r²SCAN+rVV10 run on RuCpEt(CO)2 adsorbed on Co(0001), with a full layer of H in fcc hollows, undissociated, 1.19 molecules/nm² (remark: not checked against measurements) finished: adsorption energy E_ads (negative = exothermic) = -0.69 eV
B3LYP-D4/C-PCM with 12 explicit outer waters run on aqueous-phase [Ru(S2O3)(H2O)5]+, octahedral, doublet, ligand bound by 1 S; ligand, in any protonation state: thiosulfate finished: average Ru–S(ligand) bond length = 2.272 Å, mean bond length ⟨Ru–O_w⟩ = 2.104 Å, number of H-bonds donated to outer-shell waters = 8, no. of H-bonds accepted from outer H₂O = 5
PBEsol run on diffusion of C along the (10-12)[1-210] symmetric tilt GB in hcp Ru (remark: the same calculation in r2SCAN missed its lab check) finished: barrier to interstitial diffusion of C along [1-210] = 0.91 eV, barrier to interstitial diffusion of C along [10-1-1] = 2.25 eV
transition-state theory on r²SCAN+rVV10 run on bare C54-TiSi2(001), HfCl4 adsorbed on a full inhibitor layer of 3-hexyne (bound by hexyne → C6H9* + H*; 2.6 per nm²), less one molecule per cell,, 1.57 nm² cell (remark: not checked against measurements; the slab has a lower form; with estimated vibrations) finished: Arrhenius desorption activation energy of the intact molecule at 250 °C = 3.22 eV, log₁₀ of the Arrhenius prefactor for desorption of the intact molecule, in s⁻¹, at 250 °C = 17.6, log10 k_des (k_des in s⁻¹) for desorption of the intact molecule at 150 °C = -20.8, log10 k_des (k_des in s⁻¹) for desorption of the intact molecule at 250 °C = -13.4, log10 k_des (k_des in s⁻¹) for desorption of the intact molecule at 350 °C = -8.4
rev-vdW-DF2 with HSE06 band edges run on inverse spinel SnZn2O4 (P4122), C dopant on a Zn site (C(Zn)), 4a site, 6-fold coordinated by O, average neighbour distance 2.13 Å, with elemental reservoirs (remark: a lower state may be missing; not checked against measurements) finished: defect formation energy E^f for a mid-gap Fermi level = 1.75 eV, energetically most favorable charge state, Fermi level halfway between VBM and CBM = 2 e
one-shot HSE06 on r²SCAN+rVV10 orbitals and geometries run on a free-standing (-111) film of 8 cation layers cut from monoclinic (P21/c) Hf0.5Zr0.5O2, Hf and Zr in alternate planes, with 4 × (O replaced by 2 F) on each face per 44 Å² cell (remark: not checked against measurements; the k-mesh can miss a band edge) finished: ionisation energy on the higher-vacuum-level side = 10.68 eV, E_vac − E_VBM at the surface with the lower E_vac = 10.37 eV, E_vac − E_CBM at the surface with the higher vacuum level = 5.17 eV, electron affinity E_ea of the termination with the lower vacuum energy = 4.86 eV, calculated VBM–CBM gap (counting any surface states) = 5.51 eV
r²SCAN+rVV10//rev-vdW-DF2 run on the reaction Mo(NH)I2* → Mo(HI)NI* on Mo/N-terminated β-Mo2N(001) (remark: the same calculation in rev-vdW-DF2 missed its lab check; the program warned about an electronic state; only an estimate, as no saddle converged; a reactant or product has no intact minimum) finished: reaction barrier measured from the adsorbed reactant = 2.72 eV
r²SCAN+rVV10//rev-vdW-DF2 run on CO adsorbate on RuAl(100), Al-terminated (remark: the same calculation in rev-vdW-DF2 missed its lab check on binding energies) finished: ΔG_ads (harmonic approximation, 200 °C, 10 Pa) = 0.24 eV, ΔG_ads (harmonic approximation, 300 °C, 10 Pa) = 0.46 eV, ΔG_ads (harmonic approximation, 400 °C, 10 Pa) = 0.67 eV